First-principles data

crystal  symmetry  case  method  remark  result
elementary step PF2* + * → PF* + F* on NiAl(100) with Al termination  -  -  harmonic transition-state theory on r2SCAN+rVV10//rev-vdW-DF2  the same calculation in rev-vdW-DF2 missed its lab check on barriers; further bonds break past the saddle  log10 of the backward rate constant in s⁻¹ (300 °C, per site at unit coverages) 1.0
amorphous In-Ga-Zn-O (In:Ga:Zn = 3:2:1)  -  O atom (neighbours Ga at 2.09 Å (which has 5 O), In at 2.12 Å (5 O), In at 2.13 Å (6 O), In at 2.24 Å (6 O)), defect-free, quenched sample 4, 1 eV broadening, energy scale calibrated to ZnO's measured peak  r2SCAN with half a core hole  such values missed their lab check; a learned potential made the glass  onset of the O K-edge absorption (where the cross-section reaches 0.25 Mb) 531.77 eV; centroid of the O K-edge absorption (over 528 to 548 eV) 538.67 eV; peak energy of the O K-edge absorption (1st of 2 peaks) 533.7 eV; peak energy of the O K-edge absorption (2nd of 2 peaks) 539.6 eV
monoclinic hafnium(IV) oxide  P2_1/c, no. 14  substitutional Sn on the Hf site complexed with the Cu interstitial, charge +2, spin 1/2, about C1 symmetry, nucleus: O with 1 Cu at 1.91 Å, 2 Hf at 2.15 to 2.21 Å and 1 Sn at 2.17 Å, 1.91 Å from the atom with the most spin  DFT-HSE06  -  principal ¹⁷O hyperfine value (smallest in size) -15.8 MHz; principal ¹⁷O hyperfine value (middle in size) -15.8 MHz; principal ¹⁷O hyperfine value (largest in size) -65.7 MHz; core-polarization part of the isotropic ¹⁷O hyperfine coupling 13.2 MHz
O-doped cubic BN (F-43m) with 1.56% of the N sites substituted (1.3×10²¹ cm⁻³)  -  periodic array of neutral dopants, at the undoped r2SCAN lattice, no spin-orbit coupling  TASK on r2SCAN geometries  not checked against measurements  calculated band gap of the undoped host 5.445 eV
wurtzite CdS  P63mc  interstitial Au, in the growth that favours it most, with chemical potentials relative to the elements of 0 eV for Au  r2SCAN+rVV10 with HSE06 band edges  a lower state may be missing; not checked against measurements  formation energy with Fermi level at valence band top (charge +1) 0.01 eV; formation energy with Fermi level at valence band top (charge -1) 4.45 eV; formation energy with Fermi level in mid gap 1.12 eV
interstitial H in amorphous In-Sn-O with an In/Sn atomic ratio of 5/1  -  charge -1, as a hydroxyl whose O is bonded to In at 2.18 Å, In at 2.32 Å, In at 2.38 Å, with the next O 1.7 Å from H  DFT-r2SCAN  a learned potential made the glass; this method's wavenumbers just missed their lab check  harmonic O-H stretch wavenumber 3377 cm-1; O-H bond length 0.980 Å; Bader charge of H 0.59 e
adatom of Cl on the Se face of free-standing Janus 2H-WSSe monolayer  -  -  DFT-HSE06  -  most stable charge with Fermi level in mid gap -1 e; highest stable charge 0.00 e; lowest stable charge -1 e
gallium monoarsenide  -  substitutional N on the As site complexed with substitutional Te on the As site, charge +1, Cs symmetry, local vibrational mode: the 3rd highest of 3  RPBE at r2SCAN's lattice  -  harmonic wavenumber (64-site cell, one k-point) 428 cm-1
amorphous Ga-Zn oxide (Ga:Zn = 1:1)  -  Ga atom (bonded to 4 O; 3.43 Å from the defect) at interstitial H (charge -1; as a hydroxyl; nearest metals Zn at 2.4 Å, Zn at 2.4 Å, Zn at 2.5 Å, Zn at 2.6 Å and Ga at 2.7 Å)  DFT-r2SCAN  not checked against measurements; a learned potential made the glass; metals trap two of the electrons; includes a lasting rearrangement of the glass; without the cell's charged background, about 0.2 eV higher per unit of positive charge; with the core hole its sign may differ  initial-state Ga 1s binding-energy shift (relative to its element's mean in the defect-free film) 0.21 eV; initial-state Ga 1s binding-energy shift (relative to the same atom without the defect) -0.15 eV
amorphous In-Ga-Zn-O (In:Ga:Zn = 1:4:1)  -  O atom (bonded to 3 Ga at 1.85 to 1.98 Å), defect-free, quenched sample 8  HSE06 on r2SCAN geometries  such values missed their lab check; a learned potential made the glass  quadrupole coupling C_Q of ¹⁷O 6.23 MHz
a-HfO2 on monolayer WSe2  -  O atom (bonded to 4 Hf at 2.05 to 2.76 Å; 4.0 Å from the defect's centre; 3.9 Å into the amorphous HfO2 from the other interface) at interstitial H (charge -1; 6.6 Å into the amorphous HfO2 from the interface) in a stack  HSE06 ΔSCF on HSE06+D3(BJ) geometries  atoms' shifts narrowly missed their lab check; one small model of the interface; includes a wider rearrangement of the stack  core-level O 1s binding-energy shift (relative to the mean line inside the amorphous HfO2 without the defect) -0.57 eV
the reaction Cu(hfac)2* → Cu(CF3C(O)CC(CF3)O)(hfac)* + H* on Al/Cu-terminated η2-CuAl(001) (axes b < c < a)  -  hfac: hexafluoroacetylacetonate  harmonic transition-state theory on RPBE//rev-vdW-DF2  it probably has a faster way to split; only an estimate, as no saddle converged; further bonds break past the saddle  log10 of the forward rate constant in s⁻¹ (200 °C) 0.3; log10 of the forward rate constant in s⁻¹ (300 °C) 2.5; log10 of the forward rate constant in s⁻¹ (400 °C) 4.1; log10 of the backward rate constant in s⁻¹ (300 °C, per site at unit coverages) 1.9; log10 of the reaction probability per collision from the gas (300 °C) 0.0
h-boron nitride  P6_3/mmc, no. 194  substitutional Mg on the B site complexed with substitutional Mg on the B site, at the measured lattice, charge -1, spin 1/2, about C1 symmetry, nucleus: N with 2 B at 1.40 Å and 1 Mg at 1.94 Å, 2.73 Å from the atom with the most spin  r2SCAN on HSE06 geometries  this charge is never the stable one; in a test radical the isotropic part was over 25% off the all-electron value  isotropic ¹⁴N hyperfine coupling a 15.6 MHz; axial ¹⁴N hyperfine coupling b (A∥ = a + 2b) 3.41 MHz
bare Co(0001)  -  reaction Ti(NMe2)3* → Ti(NMe2)2* + NMe2* (further dissociation; following Ti(NMe2)4 → Ti(NMe2)3* + NMe2*; the grafted Ti is bonded to three Co of the surface), 0.84 nm² cell  r2SCAN+rVV10  -  zero-point correction to the activation barrier -0.03 eV; zero-point correction to the reaction energy -0.01 eV
tantalum(IV) carbide  Fm-3m, no. 225  substitutional Be on the Ta site, rich limits set by the pure elements or spontaneous vacancies, ignoring other compounds  optB86b-vdW on r2SCAN geometries  not checked against measurements  solution energy (Ta-rich, Be from bulk Be) 2.04 eV; solution energy (C-rich, Be from bulk Be) 1.45 eV
(100) LiF  -  ligand transfer F* + Ga(CH3)3 → CH3* + GaF(CH3)2, which hands CH3 to a top Li atom (originally bonded to 5 F), 1.18 nm² cell  RPBE//r2SCAN+rVV10  r2SCAN+rVV10 missed its lab check on barriers; a higher saddle may lie on the way; no saddle was found; the ligand ends on another atom  overall barrier (largest rise from any state to a later one, desorption included) 2.26 eV
diamond(111) fully capped with H (one H per top C, 1.0 ML)  -  etch step (*C)3CH + H(g) → (*C)2CH2 + *C• (H• breaking the C-C back bond), 0.88 nm² cell  transition-state theory on RPBE//r2SCAN+rVV10  r2SCAN+rVV10 missed its lab check on barriers; a lower path may exist; semilocal DFT tends to lower or remove radicals' barriers  log10 of the rate of crossing the barrier in s⁻¹ (from the gas at 1 Torr, per free site, 25 °C) -33.6; log10 of the rate of crossing the barrier in s⁻¹ (from the gas at 1 Torr, per free site, 250 °C) -17.1; log10 of the rate of crossing the barrier in s⁻¹ (from the gas at 1 Torr, per free site, 600 °C) -8.3
non-crystalline InGaZnO4  -  Ga atom (neighbours O at 1.84, 1.85 and 1.89 Å; nearest metal Zn at 2.90 Å; 1.97 Å from the defect) with the most spin in its sphere at an O vacancy holding one H (charge 0; as H on metal; the missing O was bonded to 1 In, 1 Ga and 2 Zn; nearest metals Ga at 2.0 Å, Zn at 2.2 Å, In at 2.3 Å, Zn at 2.4 Å and In at 3.5 Å)  DFT-r2SCAN  not checked against measurements; a learned potential made the glass; it may ionize in a larger cell; this method's Ga and In couplings were 30 to 70% too small in two measured radicals; the isotropic part lacks core polarization; this form is never the stable one in HSE06  isotropic ⁶⁹Ga hyperfine coupling 3247 MHz; principal ⁶⁹Ga hyperfine value (smallest in size) 3177 MHz; principal ⁶⁹Ga hyperfine value (middle in size) 3178 MHz; principal ⁶⁹Ga hyperfine value (largest in size) 3386 MHz
the reaction Ni(Cp)* + H* → Ni* + CpH* on Ni(111)  -  -  rev-vdW-DF2  this method missed its lab check; the saddle is only one stage's, and another may be higher; DFT didn't follow the whole path  activation barrier from the separately adsorbed reactants 1.16 eV
cyclo[C(CH3)CH2CH2CH2CH] surface species on iridium (100)  -  -  detailed balance with unit sticking on optB88-vdW//rev-vdW-DF2  the same calculation in rev-vdW-DF2 missed its lab check on binding energies  log10 of the desorption rate constant in s⁻¹ (200 °C) -0.5; log10 of the desorption rate constant in s⁻¹ (300 °C) 2.8; log10 of the desorption rate constant in s⁻¹ (400 °C) 5.1
HF cleavage of the Si-O bond of Si(C2H5)(CH3)2-OSiH3, a cluster model of a silylated oxide or low-k film, in water  -  3 further explicit waters, etchant at 1 mol/L, an alternative to the lowest path found, associative path  LC-ωPBE-D3(BJ)/SMD//B3LYP-D4  this method missed its lab check  Gibbs energy barrier at 25 °C (largest rise from the reactants or any minimum reached first) 114.8 kJ/mol
hydroxylated wurtzite ZnO(0001) with 5.6 bridging OH/nm²  -  reaction O-H* + InMe2(dmp) → O-InMe(dmp)* + CH4 (first ligand exchange; dmp = 3-dimethylaminopropyl), 1.08 nm² cell  transition-state theory on ωB97M-V//r2SCAN+rVV10  r2SCAN+rVV10 missed its lab check on barriers; the polar slab has an unscreened field  log10 of the rate constant of crossing the barrier in s⁻¹ (from an intermediate, 100 °C) -1.0; log10 of the rate constant of crossing the barrier in s⁻¹ (from an intermediate, 200 °C) 1.9; log10 of the rate constant of crossing the barrier in s⁻¹ (from an intermediate, 300 °C) 3.8; log10 of the rate constant of crossing the barrier in s⁻¹ (from an intermediate, 400 °C) 5.2
4H-carborundum  P6_3mc, no. 186  substitutional S on the C site, 4H polytype, charge +1, spin 1/2, on the hexagonal site of C, about Cs symmetry, nucleus: C with 4 Si at 1.84 to 1.89 Å, 1.84 Å from the atom with the most spin  PBEsol on HSE06 geometries  -  isotropic ¹³C hyperfine coupling a 31.4 MHz; axial ¹³C hyperfine coupling b (A∥ = a + 2b) 0.74 MHz; net spin on the atom (in its Voronoi cell) 0.025 electrons
the reactant complex of the gas-phase protolysis Al(NH2)F2 + NH3 → Al(NH2)2F + HF  -  singlet  PW6B95-D3(BJ)//ωB97X-D3(BJ)  not checked against measurements  enthalpy at 298 K relative to the separated reactants -129.7 kJ/mol
zinc-blende ZnSe  F-43m  C on Se's site, charge -2, no free-carrier scattering, 1e20 defects/cm³  r2SCAN + T-matrix and Boltzmann transport  this method missed its lab check on dopants that give free carriers; the defect's scattering is probably a little low  lattice thermal conductivity at 200 K 20.3 W/(m K); lattice thermal conductivity at 400 K 10.5 W/(m K); lattice thermal conductivity at 600 K 6.87 W/(m K)
C-type scandium sesquioxide  -  substitutional Mg on the Sc site complexed with substitutional Mg on the Sc site, charge 0, on the Sc site with 6 O at 2.08 to 2.16 Å and the Sc site with 6 O at 2.12 Å  DFT-r2SCAN  such values missed their lab check, which had only other elements  initial-state Sc 2p binding-energy shift from the perfect crystal (one atom 3.6 Å from the defect's centre) -0.06 eV; initial-state Sc 2p binding-energy shift from the perfect crystal (one atom 4.3 Å from the defect's centre) -0.04 eV; initial-state Sc 2p binding-energy shift from the perfect crystal (one atom 4.5 Å from the defect's centre) -0.02 eV
Ti substituting for Si at the coincidence interface of Si-terminated NiSi2(111) with O-terminated α-quartz SiO2(0001)  -  one solute atom per 0.88 nm², matched at 7:4 surface cells, rotated by 19.1°, SiO2 strained by 2.4% and 2.4%  DFT-r2SCAN  not checked against measurements; an idealized interface, with no sites tried inside the SiO2; the partner has distorted; the conductor would break within itself first; the bare oxygen-rich face may have a lower form  free-surface segregation energy from a substitutional site in bulk NiSi2 (negative if bound) (solute on the NiSi2 fracture surface) -0.77 eV
reaction Co(acac)3* + H* → Co(acac)2* + Hacac* on Al/Co-terminated CoAl(110)  -  Hacac: acetylacetone (enol), acac: acetylacetonate  harmonic transition-state theory on optB88-vdW//rev-vdW-DF2  the same calculation in rev-vdW-DF2 missed its lab check on barriers; the program warned about an electronic state; DFT didn't follow the whole path  log10 of the backward rate constant in s⁻¹ (300 °C, per site at unit coverages) -4.5
Mg diffusion along the coincidence interface of Cu(111) with N-terminated WC-type TaN(0001)  -  matched at 4:3 surface cells, rotated by 30°, TaN strained by -0.6% and -0.6%  DFT-r2SCAN  this method missed its lab check; an idealized interface  activation energy including any defect formation (along [-101]) 0.87 eV; activation energy including any defect formation (along [1-21]) 0.87 eV; activation energy in the easiest direction minus the bulk's -0.91 eV; activation energy in the easiest direction minus the bulk's, plus the segregation energy -2.07 eV
Zn4SeS3  P-43m, no. 215  substitutional N on the Se site, an ordered alloy  DFT-HSE06  a lower state may be missing; a further charge may be stable; not checked against measurements  lowest stable charge -1 e
bare W(110)  -  O atom (in C11H10Co2O5; bonded to C, and to W of the surface; one of 2 alike) of the adsorbed product of the step CCTBA → CO* + C11H10Co2O5* (CCTBA dissociates at its Co-C bond), coverage 0.88 per nm²  PBEsol ΔSCF on r2SCAN+rVV10 geometries  its lab check passed, but had no case like this; the product may have lower forms  core-level O 1s binding energy (from the Fermi level, calibrated to one measured line) 530.96 eV
gas-phase reaction MoCp2 + Si(NH2)(OSiH3)3 → MoH(NHSi(OSiH3)3)Cp2  -  second reactant: a molecular model of an amino group on oxide; surface modeled: silicon oxynitride  ωB97M-V//ωB97X-D3(BJ)  -  Eckart tunneling factor at the highest transition state (100 °C, singlet path) 3.5; Eckart tunneling factor at the highest transition state (200 °C, singlet path) 2.1; Eckart tunneling factor at the highest transition state (300 °C, singlet path) 1.6; Eckart tunneling factor at the highest transition state (400 °C, singlet path) 1.4